Calculated properties

Formula; Symmetry; Theory; Frequency of the strongest IR mode [cm⁻¹]; Intensity of the strongest infrared line [km/mol]; Total IR intensity [km/mol]; Wavenumber of the highest-lying longitudinal polar phonon [cm⁻¹]
Na5Sm4Si4O16F; I-4; r2SCAN; 929; 4075; 17851; 1034
SrCaZnF6 (strontium calcium zinc fluoride); P-31c, #163; r2SCAN; 325; 1108; 2095; 471
Sr2CeO4; Pbam; r2SCAN; 262; 1931; 5336; 555
Cu3O2F2; P21/c, #14; r2SCAN and HSE06; 394; 309; 1887; 671